First-principles data

[r2SCAN meta-GGA] IrSi (Pnma), S trapped at a vacancy of Si, S next to 6 Ir and 2 Si: shortest sulfur-iridium distance = 2.38 angstrom, shortest sulfur-silicon distance = 2.80 angstrom, S–vacancy distance (vacancy on the nearest ideal Si site) = 0.07 angstrom